Simulation summary

Crystal, Symmetry, Method, Computed E_g^dir − E_g (DD-RSH-CAM) [eV]
orthorhombic In2MgSe4, "Imma, orthorhombic", DD-RSH-CAM with spin-orbit coupling, 0.02
rhombohedral BaS4Sn3, "R3m, rhombohedral", DD-RSH-CAM with spin-orbit coupling, 0.00
cubic Ba3Cl3Sb, "Pm-3m, cubic", DD-RSH-CAM with spin-orbit coupling, 0.00
anti-CdCl2-type Cs2O, R-3m, DD-RSH-CAM with spin-orbit coupling, 0.68
Rb2NaAlSb2, Ibam, DD-RSH-CAM with spin-orbit coupling, 0.21
TlInCl2, P21/m, DD-RSH-CAM with spin-orbit coupling, 0.12
tetragonal Al2As4SnZn, "I-4, tetragonal", DD-RSH-CAM with spin-orbit coupling, 0.01
Cs2HfCl6, Fm-3m, DD-RSH-CAM with spin-orbit coupling, 0.00
trigonal C2Mg2Th, "P-3m1, trigonal", DD-RSH-CAM with spin-orbit coupling, 0.00
Fr2NaAlI6, Fm-3m, DD-RSH-CAM with spin-orbit coupling, 0.00
rhombohedral Ba2GeO12Sr2Ti3, "R-3m, rhombohedral", DD-RSH-CAM with spin-orbit coupling, 0.00
orthorhombic CaCsI3, "Cmcm, orthorhombic", DD-RSH-CAM with spin-orbit coupling, 0.18
orthorhombic Na2O5Si2, "Ccc2, orthorhombic", DD-RSH-CAM, 0.12
CdSnGeS4, I-4, DD-RSH-CAM with spin-orbit coupling, 0.11
monoclinic Cl4OPaTl, "C2/m, monoclinic", DD-RSH-CAM with spin-orbit coupling, 0.07
orthorhombic AgRbS, "Cmcm, orthorhombic", DD-RSH-CAM with spin-orbit coupling, 0.45